Calculated properties

Formula & Symmetry & Case & Method & Remark & me* [mₑ] & measured \\
\hline
β-tridymite SiO2 & P63/mmc & - & HSE & - & 0.60 & SiO2 (amorphous): electron mass 0.5 m_e (film, tunnelling effective mass, thermally grown thin oxide, Fowler-Nordheim tunnelling) \\
Ga₃AlTeSe₃ & #156 & P = 3 GPa & r2SCAN+D3(BJ) & - & 0.40 & - \\
Tl₂PdF₃Br & #38 & applied [001]–[100] shear of +6.75% & GGA-PBEsol & - & 0.85 & - \\
Ca₂MnO₃ & #71 & uniaxially strained by +3.6% along [010] & GGA-PBEsol & - & 1.30 & - \\
C₁₀H₂₄Cu₂N₄O₈ & #2 & P = 2 GPa & r2SCAN+D3(BJ) & not the ground state; doubtful: two programs disagree under rVV10 & 4.75 & - \\
Y₃AlO₆ & #146 & P = 12 GPa & GGA-PBEsol & - & 0.64 & - \\
RbCN & #59 & - & GGA-PBEsol & - & 1.16 & - \\
C34H22S4 & C2/m & - & r2SCAN+D3(BJ) & - & 1.96 & - \\